First-principles data

According to SCAN+rVV10, SnMgO$_{2}$ [Pmm2] has a calculated widest gap in the density of states around E$_{F}$ of 1.409 eV and a calculated HOMO-LUMO energy gap ΔE$_{HL}$ of 1.409 eV. At the r²SCAN+rVV10 level, Li2CaHfF8 [I-4] shows a calculated widest gap in the density of states around E$_{F}$ of 7.785 eV and a calculated HOMO-LUMO energy gap ΔE$_{HL}$ of 7.785 eV. At the GW (G0W0 from r²SCAN) level, a V$_{\mathrm{Se}}$ (q = 0) center (next to 3 Al) in AlAsSe$_{3}$ [C2/m] (30-atom supercell) shows a calculated widest gap in the density of states around E$_{F}$ of 1.519 eV and a calculated HOMO-LUMO energy gap ΔE$_{HL}$ of 1.519 eV. At the r²SCAN+D4 level, a V$_{\mathrm{Zn}}$ (q = 0) center in InBiZnS$_{4}$ [Imma] (28-atom supercell) (remark: doubtful: the moment doesn't fit the electron count, so bands are partly filled on this k-mesh) shows a calculated widest gap in the density of states around E$_{F}$ of 0.890 eV and a calculated HOMO-LUMO energy gap ΔE$_{HL}$ of 0.000 eV. According to r²SCAN+rVV10, TlCrC2O6 [R-3] has a calculated widest gap in the density of states around E$_{F}$ of 2.717 eV and a calculated HOMO-LUMO energy gap ΔE$_{HL}$ of 2.717 eV. At the LDA level, a Pt$_{\mathrm{B}}$ center in w-boron nitride (on 1 of 24 sublattice sites) shows a calculated widest gap in the density of states around E$_{F}$ of 2.674 eV and a calculated HOMO-LUMO energy gap ΔE$_{HL}$ of 0.000 eV. Experiment gives undoped BN (hexagonal, P63/mmc) a band gap of 6.4 eV (approximate). According to r2SCAN, a V$_{\mathrm{O}}$ (q = 0) center (site 3 of 4) in CuAg$_{2}$PO$_{4}$ [P1] (32-atom supercell) has a calculated widest gap in the density of states around E$_{F}$ of 1.113 eV and a calculated HOMO-LUMO energy gap ΔE$_{HL}$ of 1.113 eV. At the PBEsol level, LaCs$_{3}$I$_{6}$ [P4$_{2}$/m] shows a calculated widest gap in the density of states around E$_{F}$ of 3.298 eV and a calculated HOMO-LUMO energy gap ΔE$_{HL}$ of 3.298 eV.